Computed values

* La2OS2, (010) film, about 8 Å thick (on the ordered crystal's own axes): HSE06 calculated Eg 3.0 eV
* TiSnPtS₆ (R3): HSE06+D3 V/N 21 A^3/atom
* Cu₂AgSn₃Sb₃ (R3): HSE06 (remark: doubtful: it includes the strain energy of another functional's geometry) formation energy from the elements 0.1 eV per atom
* Pb₃Sn₂SeTe₄(110) surface (I4/mmm), t_film = 9.5 Å: r2SCAN valence band maximum below the vacuum level 4.4 eV
* CaCo₂P₂ (P3₂21), arsenic substituting for phosphorus, doped with 5.56% arsenic: HSE06 a-axis lattice constant 6.299 angstrom, lattice parameter c 6.533 angstrom, average distance from the dopant site to its 4 nearest neighbors 2.265 angstrom, change in average atomic volume 0.729 %
* GaAl₃N₂As₂ (P3m1), neutral arsenic vacancy defect (next to 4 Al), simulation box of 32 atoms: r2SCAN mean radial displacement of the defect's first coordination shell (positive outward) -0.051 angstrom, greatest distance moved by any host atom 0.441 angstrom
* AlB2-type TaB₂, vanadium substituting for tantalum, 1-in-8 replacement: TM ΔE_sub -0.2 eV
* Nb₃Ru₄Al(110) surface (P4/mmm), t_film = 10.8 Å: HISS (remark: doubtful: it includes the strain energy of another functional's geometry) surface energy σ 2.5 J m-2